At the MACE-MPA-0 (machine-learned potential) level, S substituting for As (site 2 of 5) in InAl5As5Sb in Pm (1 in 20) shows an energy of substitution of -0.60 eV.

At the DFT-r2SCAN level, N substituting for C (site 2 of 3) in GeSi5C5Sn in P3 (1 in 30) shows an energy of substitution of 0.62 eV.

At the r2SCAN-L level, Te_Si in magnesium metasilicate ilmenite (substituted fraction x = 1/8) (remark: doubtful: it includes the strain energy of another functional's geometry) shows an energy of substitution of 7.92 eV.

According to DFT-r2SCAN, Bi substituting for Pd in VPd3 in Pm-3m (1 in 24) (remark: doubtful) has an energy of substitution of 0.53 eV.

According to PET-OMat-S (machine-learned potential), Pb substituting for Ni in L12 Ni3Fe in Pm-3m (1 in 24) has an energy of substitution of 2.13 eV.

At the MACE-MPA-0 (machine-learned potential) level, Te_S (site 5 of 5) in HgS5SeZn5 in P3m1 (substituted fraction x = 1/20) shows an energy of substitution of 0.98 eV.

At the DFT-HSE06 level, Sn_Al in Al2Au4CaSc in R-3m (substituted fraction x = 1/8) (remark: doubtful: it includes the strain energy of another functional's geometry) shows an energy of substitution of 0.34 eV.

At the DFT (LDA) level, Ge_Ga (site 1 of 3) in Ga3InSeTe3 in P3m1 (substituted fraction x = 1/12) (remark: doubtful: it includes the strain energy of another functional's geometry) shows an energy of substitution of 1.09 eV.

According to rMS-RPBEl, Au_Pt (next to 5 Pt, 8 Sc and 1 Zn) in Pt4Sc5Zn in P4/mmm (substituted fraction x = 1/16) (remark: doubtful: it includes the strain energy of another functional's geometry) has an energy of substitution of 0.73 eV.

According to DFT (LDA), Mo_Mg (11-fold site) in β′-Mg9Si5 (substituted fraction x = 1/18) (remark: doubtful: it includes the strain energy of another functional's geometry) has an energy of substitution of 1.39 eV.

According to DFT-r2SCAN, Y substituting for Ba in BaMg2Si2 in I4/mmm (1 in 5) has an energy of substitution of 0.65 eV.

At the MACE-MPA-0 (machine-learned potential) level, Zr substituting for Y in Y2Co3Ge in R-3m (1 in 8) shows an energy of substitution of -0.11 eV.